{"formula": "Sr2YTaO6", "sg": "No. 87", "xc": "r2SCAN", "4d orbital population per Y atom (occupied states)": 1.3, "yttrium 4d band centre (filled states only, valence band top at zero) [eV]": -2.23, "5d orbital population per Ta atom (occupied states)": 2.4, "tantalum 5d band centre (filled states only, valence band top at zero) [eV]": -3.15, "2p orbital population per O atom (occupied states)": 5.1, "oxygen 2p band centre (filled states only, valence band top at zero) [eV]": -1.58}
{"formula": "Ca2Ni2GaC", "sg": "No. 71", "xc": "r2SCAN", "2p orbital population per C atom (occupied states)": 3.7, "mean energy of the filled carbon 2p states measured from the Fermi level [eV]": -3.32}
{"formula": "Mg2HfZr4", "sg": "No. 65", "xc": "r2SCAN", "5d orbital population per Hf atom (occupied states)": 3.0, "mean energy of the filled hafnium 5d states measured from the Fermi level [eV]": -1.50, "4d orbital population per Zr atom (occupied states)": 3.2, "mean energy of the filled zirconium 4d states measured from the Fermi level [eV]": -1.39}
{"formula": "SrPd4Cu2Ga", "sg": "No. 166", "xc": "r2SCAN", "4d orbital population per Pd atom (occupied states)": 9.5, "mean energy of the filled palladium 4d states measured from the Fermi level [eV]": -3.05, "3d orbital population per Cu atom (occupied states)": 9.8, "mean energy of the filled copper 3d states measured from the Fermi level [eV]": -2.41, "4s orbital population per Ga atom (occupied states)": 1.2, "mean energy of the filled gallium 4s states measured from the Fermi level [eV]": -7.12}
{"formula": "Ta4SnC2As", "sg": "No. 187", "xc": "r2SCAN", "2p orbital population per C atom (occupied states)": 3.3, "mean energy of the filled carbon 2p states measured from the Fermi level [eV]": -5.31, "4s orbital population per As atom (occupied states)": 1.5, "mean energy of the filled arsenic 4s states measured from the Fermi level [eV]": -12.34, "4p orbital population per As atom (occupied states)": 3.7, "mean energy of the filled arsenic 4p states measured from the Fermi level [eV]": -4.41}
{"formula": "C6H4CrErNO6", "sg": "No. 19", "xc": "r2SCAN+rVV10", "2p orbital population per N atom (occupied states)": 3.6, "nitrogen 2p band centre (filled states only, valence band top at zero) [eV]": -3.23, "1s orbital population per H atom (occupied states)": 0.7, "hydrogen 1s band centre (filled states only, valence band top at zero) [eV]": -4.99, "5d orbital population per Er atom (occupied states)": 1.2, "erbium 5d band centre (filled states only, valence band top at zero) [eV]": -3.19}
{"formula": "CsCuSb2Cl8", "sg": "No. 2", "xc": "r2SCAN+rVV10", "5p orbital population per Sb atom (occupied states)": 2.1, "3p orbital population per Cl atom (occupied states)": 5.5, "chlorine 3p band centre (filled states only, valence band top at zero) [eV]": -3.38}
{"formula": "Ba2Au15Sn2", "sg": "No. 166", "xc": "r2SCAN", "5p orbital population per Ba atom (occupied states)": 6.0, "mean energy of the filled barium 5p states measured from the Fermi level [eV]": -13.69, "5d orbital population per Au atom (occupied states)": 9.8, "mean energy of the filled gold 5d states measured from the Fermi level [eV]": -4.43, "5s orbital population per Sn atom (occupied states)": 1.7, "mean energy of the filled tin 5s states measured from the Fermi level [eV]": -7.08}
{"formula": "TbNiGa2", "sg": "Cmcm", "xc": "r2SCAN", "4p orbital population per Ga atom (occupied states)": 2.3, "mean energy of the filled gallium 4p states measured from the Fermi level [eV]": -2.91}
{"formula": "La2AgAu4Ga3", "sg": "P-4m2", "xc": "r2SCAN", "5d orbital population per La atom (occupied states)": 2.0, "mean energy of the filled lanthanum 5d states measured from the Fermi level [eV]": -2.47, "4f orbital population per La atom (occupied states)": 0.2, "mean energy of the filled lanthanum 4f states measured from the Fermi level [eV]": -1.85, "4d orbital population per Ag atom (occupied states)": 9.8, "mean energy of the filled silver 4d states measured from the Fermi level [eV]": -4.90}
{"formula": "Sn3P2Se6", "sg": "No. 147", "xc": "r2SCAN+rVV10", "5s orbital population per Sn atom (occupied states)": 1.9, "mean energy of the filled tin 5s states measured from the Fermi level [eV]": -6.74, "5p orbital population per Sn atom (occupied states)": 1.7, "3p orbital population per P atom (occupied states)": 3.0, "4p orbital population per Se atom (occupied states)": 4.4, "mean energy of the filled selenium 4p states measured from the Fermi level [eV]": -4.03}
{"formula": "Ba3SrIrO6", "sg": "No. 167", "xc": "r2SCAN", "5p orbital population per Ba atom (occupied states)": 5.9, "barium 5p band centre (filled states only, valence band top at zero) [eV]": -12.26, "5d orbital population per Ir atom (occupied states)": 6.7, "iridium 5d band centre (filled states only, valence band top at zero) [eV]": -3.40, "2p orbital population per O atom (occupied states)": 5.1, "oxygen 2p band centre (filled states only, valence band top at zero) [eV]": -3.12}